Simulation summary

At the vdW-DF3-opt1 level, TiMoZnAl [No. 47] shows a density of states N(E) averaged over approximately E_F ± 0.2 eV of 0.515 states/eV per atom and an average v_F of 4.155 10⁵ m/s. At the HSE level, Sc₄ZrO₄ [No. 87] (lattice fixed to that of Sc₄ZrN₄) shows a density of states N(E) averaged over approximately E_F ± 0.2 eV of 0.385 states/eV per atom. According to r²SCAN, full-Heusler LuPd₂Sn (lattice fixed to that of ScPd₂Sn) has a density of states N(E) averaged over approximately E_F ± 0.2 eV of 0.396 states/eV per atom, an average v_F of 6.048 10⁵ m/s, a direction-averaged Drude plasma frequency of 4.840 eV and a ρ × λ (directional average) of 13.84 10⁻¹⁶ Ω m². According to r2SCAN+SOC, Hf₂CuAl [No. 47] has a density of states N(E) averaged over approximately E_F ± 0.2 eV of 0.686 states/eV per atom and an average v_F of 4.052 10⁵ m/s. According to r²SCAN, TiNb2Ta2N5 [P3m1] (on the lattice of TiNb2Mo2N5) has a density of states N(E) averaged over approximately E_F ± 0.2 eV of 0.257 states/eV per atom. At the r²SCAN level, Nb₂VAu [No. 123] shows a density of states N(E) averaged over approximately E_F ± 0.2 eV of 0.850 states/eV per atom, an average v_F of 3.963 10⁵ m/s, a direction-averaged Drude plasma frequency of 5.060 eV, a free-carrier plasma energy in the ab plane of 4.863 eV, a Drude plasma frequency for light polarized along c of 5.433 eV and a ρ × λ (directional average) of 9.106 10⁻¹⁶ Ω m². According to HSE, CaPdCu₄ [No. 216] has a density of states N(E) averaged over approximately E_F ± 0.2 eV of 0.230 states/eV per atom, a G_H of 38.75 GPa, an isotropic Young's modulus in the Voigt–Reuss–Hill (VRH) scheme of 102.2 GPa, a C11 of 140.6 GPa, a C12 of 70.15 GPa and a C44 of 41.29 GPa. At the GGA-PBEsol level, V2W [P-3m1] shows a density of states N(E) averaged over approximately E_F ± 0.2 eV of 1.214 states/eV per atom, an average v_F of 3.420 10⁵ m/s, a G_H of 62.86 GPa, an isotropic Young's modulus in the Voigt–Reuss–Hill (VRH) scheme of 173.3 GPa, a C11 of 310.2 GPa and a C12 of 198.4 GPa. According to LDA, LaPdGe₂Si [No. 107] (+2% (100) biaxial strain, out-of-plane dimension fixed) has a density of states N(E) averaged over approximately E_F ± 0.2 eV of 0.257 states/eV per atom and a mean in-plane stress σ_∥ (positive = tensile) of 4.372 GPa. At the mBEEF level, Cu₃Ga [No. 221] shows a density of states N(E) averaged over approximately E_F ± 0.2 eV of 0.277 states/eV per atom and an average v_F of 11.30 10⁵ m/s. According to r²SCAN, Ti₄RuPd [No. 123] has a density of states N(E) averaged over approximately E_F ± 0.2 eV of 0.660 states/eV per atom, a direction-averaged Drude plasma frequency of 3.888 eV, a free-carrier plasma energy in the ab plane of 4.181 eV, a Drude plasma frequency for light polarized along c of 3.221 eV, a ρ × λ (directional average) of 12.58 10⁻¹⁶ Ω m² and a bulk resistivity × MFP, basal plane of 11.12 10⁻¹⁶ Ω m². According to r²SCAN, Ga₂AlBSb₄ [No. 156] has a density of states N(E) averaged over approximately E_F ± 0.2 eV of 0.031 states/eV per atom.